Task: estimate the DFT (PBEsol) result for the (100) surface of AgCuHgSiS4 (I-4) (8.3 Å film).
Answer: specific surface energy 0.62 J m⁻²

Q: What does r²SCAN+SOC give for a neutral zirconium-on-copper antisite (Zr_Cu) in CuZr4Mg (P4/mmm) (24-atom host supercell)?
A: The N(E) within ~0.4 eV of EF is 0.959 states/eV per atom.

Task: estimate the DFT-LDA result for Zn3Mg2Te5(100) surface (I-4m2) (t_film = 8.8 Å).
Answer: calculated minimum direct band gap 2.017 eV

Task: estimate the r2SCAN meta-GGA result for a (11-20) film of LaY4Al2 (about 8 Å thick (on the ordered crystal's own axes), with Cd for the outermost Al).
Answer: workfunction 3.32 eV

Q: What does HSE06 hybrid DFT give for Cd2Pb4Te5Se (C2/m)?
A: The mean atomic volume is 31.7 Å3/atom.

Task: estimate the PBEsol+D3 result for Ca4BaTe5(100) surface (C2/m) (t_film = 13.1 Å).
Answer: ionization energy 4.80 eV

Task: estimate the HSE06 hybrid DFT result for the (11-20) surface of WTi2VC4 (R3m) (7.5 Å film).
Answer: workfunction 4.05 eV

Q: What does DFT (PBEsol) give for CaPdMnGe2 (I-4m2)?
A: The bulk modulus K is 85 GPa.

Q: What does r²SCAN+D3(BJ) give for an ultrathin sheet of CaPS3 (R-3) (N = 3 layers)?
A: The E_vac − E_CBM is 3.94 eV.

Task: estimate the HSE06 hybrid DFT result for Rh6Nb7(10-11) surface (R-3m) (t_film = 8.9 Å) (remark: doubtful: it includes the strain energy of another functional's geometry).
Answer: specific surface energy 2.69 J m⁻²

Task: estimate the HSE06 hybrid DFT result for iodine substituting for tellurium (I_Te) in Y2TeSe (P4mm) (site fraction 1/8).
Answer: substitution energy E_sub 1.33 eV

Q: What does r2SCAN meta-GGA give for Po substituting for S in a sheet of Re2SSeTe2 (1 in 6) (remark: doubtful)?
A: The ionization energy is 5.19 eV.

Q: What does MACE-MPA-0 (machine-learned potential) give for Sn11Si (C2)?
A: The shear modulus (VRH average) is 10.61 GPa, the Young's modulus (Voigt–Reuss–Hill average) is 28.40 GPa, the max. Γ phonon freq. (computed cell) is 258.8 cm⁻¹, the mixing enthalpy (reference states: Si and Sn, both in space group P43212) is 32.34 meV per atom, the Poisson's ratio (Voigt–Reuss–Hill average) is 0.338 and the Vickers hardness (empirical model) is 1.603 GPa.

Task: estimate the MACE-MPA-0 (machine-learned potential) result for a neutral Bi-on-Sc antisite in Sc2Sn3Bi (I41/amd) (24-atom cell, from the pure elements).
Answer: energy of formation 2.41 eV

Task: estimate the r2SCAN meta-GGA result for the (010) surface of Zr3Ti2TaN6 (C2/m) (4.7 Å film).
Answer: workfunction 2.96 eV

Q: What does PET-OMat-S (machine-learned potential) give for Sn2Pb2MgSe5 (Imm2) (remark: without LO-TO splitting)?
A: The ω_max(Γ) is 201 cm⁻¹.

Q: What does HSE06 hybrid DFT give for SnAg2RaS4(010) surface (I222) (t_film = 10.8 Å)?
A: The calculated minimum direct band gap is 2.321 eV.

Task: estimate the rMS-RPBEl result for tantalum substituting for titanium (Ta_Ti) in AlZn2Rh4Ti (P4/mmm) (site fraction 1/4).
Answer: N(E) within ~0.4 eV of EF 0.218 states/eV per atom

Task: estimate the MACE-MPA-0 (machine-learned potential) result for indium substituting for gallium (In_Ga) (4-fold site) in Ga3ZnAg4Ca2 (C222) (site fraction 1/9).
Answer: substitution energy E_sub 0.05 eV

Task: estimate the DFT (PBEsol) result for AlScGe(100) surface (Cmcm) (t_film = 3.9 Å).
Answer: specific surface energy 1.41 J m⁻²

Task: estimate the HSEsol result for AuNb3Ta2 (Cmmm).
Answer: N(E) within ~0.4 eV of EF 0.754 states/eV per atom and mixing energy relative to Nb5Au and Ta5Au in the Cmmm structure 17.42 meV per atom

Q: What does HSE06 hybrid DFT give for Se substituting for S (site 1 of 2) in BaTi4S8 (R-3m) (12.5% Se)?
A: The N(E) within ~0.4 eV of EF is 0.395 states/eV per atom.

Q: What does HSE06 hybrid DFT give for VInSe2(11-20) surface (P-6m2) (t_film = 4.9 Å) (remark: doubtful: it includes the strain energy of another functional's geometry)?
A: The specific surface energy is 0.63 J m⁻².

Task: estimate the HISS result for Al2InNP2(100) surface (I-4m2) (t_film = 3.7 Å).
Answer: ionization energy 5.38 eV

Q: What does HSEsol give for a neutral S-on-Se antisite (site 1 of 2) in a sheet of Hf3S3Se2Te (27-atom cell)?
A: The calculated maximum bandgap in the neighbourhood of the Fermi energy is 0.732 eV and the calculated ε(lowest unoccupied) − ε(highest occupied) is 0.732 eV.

Task: estimate the r2SCAN meta-GGA result for lead substituting for antimony (Pb_Sb) in Hf4SbAs2P (P-6m2) (site fraction 1/4) (remark: doubtful).
Answer: substitution energy E_sub 1.27 eV

Q: What does GW (G0W0@HSE06) give for In2BaO4 (P2_1/m)?
A: The median optical transition energy is 10.32 eV.

Q: What does r²SCAN+D3(BJ) give for arsenic substituting for sulfur (As_S) (site 1 of 4) in VTiZr2S8 (P-3m1) (site fraction 1/24) (remark: doubtful: the moment doesn't fit the electron count, so bands are partly filled on this k-mesh)?
A: The total spin magnetic moment of the cell is 3.225 μ_B and the highest spin magnetic moment among all atomic sites is 1.313 μ_B.

Task: estimate the HSE06 hybrid DFT result for the (010) surface of Ag2SiSeTe2 (Cmc21) (3.7 Å film).
Answer: calculated minimum direct band gap 2.506 eV

Q: What does r²SCAN+D3(BJ)-ATM give for gallium substituting for tin (Ga_Sn) (site 2 of 2) in a sheet of PtSn2HfSe8 (site fraction 1/6)?
A: The workfunction is 6.01 eV.

Task: estimate the DFT (PBEsol) result for Ru5V3 (Pbam).
Answer: N(E) within ~0.4 eV of EF 0.602 states/eV per atom, shear modulus (VRH average) 125.0 GPa, Young's modulus (Voigt–Reuss–Hill average) 327.5 GPa, Poisson's ratio (Voigt–Reuss–Hill average) 0.310, longitudinal sound speed in the polycrystalline material 6.632 km s⁻¹ and polycrystalline transverse sound velocity 3.482 km s⁻¹

Task: estimate the PET-OMAD-S (machine-learned potential) result for AlSr2GeP(010) surface (P2_1/m) (t_film = 16.9 Å).
Answer: specific surface energy 0.84 J m⁻²